- Ga2CS [P3m1]: PET-OMAD-S (machine-learned potential) bulk modulus K 89 GPa
- C2 Pb1 Si1 [No. 160], -3% biaxial strain in (0001), no Poisson relaxation: GGA-PBE hole eff. mass (directional harmonic avg.) 0.270 m_0, elastic strain energy 29.58 meV per atom, mean biaxial stress (tension positive) -11.67 GPa
- O6 Pb1 Sn1 Sr2 [No. 12]: GGA-PBE average of the 6 shortest interatomic distances from the Pb site 2.204 Å
- Cs2PNO6 [Pm], +2% biaxial strain in the (100) plane, other dimensions held: PBE0@PBE theoretical band gap 5.80 eV
- Hg2 Lu1 Mn1 [No. 123], -2% equibiaxial strain in (100): GGA-PBEsol c-axis lattice parameter 6.677 Å, mass density 13.21 g/cm3, mean NN distance 2.910 Å, min. Mn–1NN distance 2.861 Å, distance from Mn to its farthest first-shell neighbor 2.861 Å, out-of-plane strain ε_⊥ for the (100) orientation 2.930 %
- Ge1 Sb2 Se2 Te2, nanosheet, under an in-plane biaxial strain of +0.75%: HSE06@PBE (remark: doubtful: the step to a band edge, which was taken from another method's bands, may not hold here) IP 6.07 eV
- ordered ZnS0.6Se0.4 [No. 8]: r²SCAN V/N 20.8 Å3/atom
- ordered Sn0.125Si0.375Ge0.5 [No. 115], uniaxially strained by +1.6% along [001], zero transverse strain: GGA-PBE (remark: doubtful: the gap is so narrow that the bands may be inverted) hole eff. mass (directional harmonic avg.) 0.061 m_0